Calculated properties

PBEsol run on C15 ZrZn2 (Fd-3m), neutral Zr vacancy, 24-atom cell, Zn-rich finished: E_form = 0.9 eV
PBEsol run on cubic GeTe (Fm-3m, cubic), neutral Ge vacancy defect (Vac_Ge), 32-site supercell, μ_Ge at the Ge-rich limit finished: E_form = 0.6 eV
PBE run on m-HfO2, neutral O vacancy defect (Vac_O) (4-fold site), 24-site supercell, μ_Hf at the Hf-rich limit finished: E_form = 1.0 eV
PBEsol run on GaAlO3 (Cm), neutral O vacancy (next to 3 Al), 30-atom cell, from the pure elements finished: E_form = 6.5 eV
PBEsol run on CuZn2GaS4 (I-42m), neutral S vacancy, 32-atom cell, from the pure elements finished: E_form = 3.2 eV
SCAN run on rutile SnO2 (P42/mnm, tetragonal), neutral Li interstitial (Li_i), 24-site supercell, μ_O at the O-rich limit (remark: doubtful: it includes the strain energy of another functional's geometry) finished: E_form = -1.2 eV
PET-OMAD-S (machine-learned potential) run on ordered Ge0.1Si0.9 (R3m, rhombohedral), neutral Si vacancy defect (Vac_Si) (site 1 of 9), 30-site supercell, μ_Si at the Si-rich limit (remark: doubtful: this method may have relaxed the cell to another structure than the given one) finished: E_form = 3.2 eV
MACE-MPA-0 (machine-learned potential) run on B-Nb2O5, neutral O vacancy defect (Vac_O) (next to 3 Nb), 28-site supercell, μ_O at the O-rich limit finished: E_form = 4.6 eV